Crystal & Symmetry & Method & Remark & Energy of mixing from CdNSe3 and CdNS3 in the R-3 structure [meV/atom] \\
\hline
triclinic Cd$_2$N$_2$Se$_3$S$_3$ & No. 1 & r²SCAN & doubtful: it includes the strain energy of another functional's geometry & -3.158 \\